Calculated properties

At the mBEEF level, La1 P1 Ru2 Si1 (space group I4mm) shows a volume of 17.0 Å³ per atom.